{"compound": "Au₂Se₄SiSr", "space_group": "I222", "system": "(100) surface plane, 13.1 Å film", "method": "DFT (PBEsol)", "surface energy [J/m²]": 0.5}
{"compound": "Ti4GaC2S", "space_group": "P-6m2", "system": "neutral Ti vacancy (site 1 of 2), 32-atom cell, from the pure elements", "method": "LAK", "remark": "doubtful: it includes the strain energy of another functional's geometry", "defect formation energy [eV]": 4.2}
{"compound": "intermetallic FeIr₃", "space_group": "P4/mmm", "system": "W incorporated on the Fe sublattice (W_{Fe}), 1 in 8", "method": "r2SCAN meta-GGA", "density of states within about 0.4 eV of the Fermi level [states/eV per atom]": 0.850, "spin polarisation near the Fermi level [%]": 3.07, "net spin moment of the cell [μB]": 3.706, "largest spin moment on one atom [μB]": 3.276}
{"compound": "intermetallic AuCu₅", "space_group": "P-62m", "system": "neutral Cu-site vacancy (V_{Cu}) (next to 3 Au and 9 Cu), 36-atom cell, Cu-rich", "method": "N12", "remark": "doubtful: it includes the strain energy of another functional's geometry", "defect formation energy [eV]": 1.0}
{"compound": "B₂NbO₆Rb", "space_group": "Pmn2₁", "system": "Mo incorporated on the Nb sublattice (Mo_{Nb}), 1 in 4", "method": "HSE06 hybrid DFT", "remark": "doubtful", "calculated widest gap near the Fermi level [eV]": 2.327}
{"compound": "Y2HfP3", "space_group": "I4/mmm", "method": "DFT (PBEsol)", "volume [Å³ per atom]": 20}
{"compound": "ScFe4P2", "space_group": "P42/mnm", "system": "(001) surface, 3.5 Å film", "method": "DFT (PBEsol)", "work function [eV]": 4.4}
{"compound": "Al₂Fe₂Ir₂TiZr", "space_group": "P-4m2", "method": "DFT (PBEsol)", "calculated gap between filled and empty levels [eV]": 0.157}
{"compound": "ZnIn3AsTe4", "space_group": "P1", "system": "Cu substituting for Zn, 1 in 4", "method": "SG4", "remark": "doubtful: it includes the strain energy of another functional's geometry", "substitution energy [eV]": 1.0}
{"compound": "BiCaO₄Sb", "space_group": "Cm", "method": "DFT (PBEsol)", "density [g/cm³]": 6.270, "mean distance to the nearest neighbour [Å]": 2.142, "lattice constant a [Å]": 11.10, "lattice constant b [Å]": 3.498, "lattice constant c [Å]": 6.480, "β of the conventional cell [°]": 113.8}
{"compound": "Y2Sc3In2N7", "space_group": "R3m", "system": "Hf substituting for Sc (site 3 of 3), 1 in 9", "method": "DFT (PBEsol)", "remark": "doubtful: it relaxed to a cell whose proportions differ from the given one's by over 8%", "substitution energy [eV]": -0.2}
{"compound": "AgCu9", "space_group": "Cmmm", "system": "neutral Ag vacancy, 50-atom cell", "method": "HISS", "density of states within about 0.4 eV of the Fermi level [states/eV per atom]": 0.189}
{"compound": "niobium sulfide Nb₅S₂", "space_group": "I4/mmm", "system": "(110) surface plane, 11.8 Å film", "method": "BLYP", "work function [eV]": 3.6}
{"compound": "Pb3O4", "space_group": "Pbam", "system": "(100) surface, 10.2 Å film", "method": "HSE06 hybrid DFT", "calculated smallest direct gap [eV]": 2.657}
{"compound": "MnAl", "space_group": "Pm-3m", "method": "DFT-LDA", "density of states within about 0.4 eV of the Fermi level [states/eV per atom]": 1.162, "spin polarisation near the Fermi level [%]": -65.48, "largest spin moment on one atom [μB]": 1.912, "experiment": "MnAl (τ, P4/mmm): ordered moment 1.94 μB (for Mn)"}
{"compound": "silver mercury fluoride AgHgF₆", "space_group": "P-1", "system": "neutral Hg-site vacancy (V_{Hg}), 32-atom cell", "method": "r2SCAN meta-GGA", "mean outward shift of the defect site's first shell of neighbours [Å]": 0.247, "largest shift of a host atom [Å]": 0.666}